First-principles data

[transition-state theory with Eckart tunneling on PW6B95-D3(BJ)//ωB97X-D3(BJ)] the gas-phase ligand exchange VOCl3 + Al(C2H5)3 → VO(C2H5)Cl2 + Al(C2H5)2Cl (remark: not checked against measurements; a lower saddle may exist; one step's saddle wasn't found in DFT; overstated, as the saddle lies below the reactants): decadic logarithm of the reaction rate constant in cm³ per molecule per second at 100 °C in the high-pressure limit = -12.3, decadic logarithm of the reaction rate constant in cm³ per molecule per second at 200 °C in the high-pressure limit = -13.0, decadic logarithm of the reaction rate constant in cm³ per molecule per second at 300 °C in the high-pressure limit = -13.5, decadic logarithm of the reaction rate constant in cm³ per molecule per second at 400 °C in the high-pressure limit = -13.8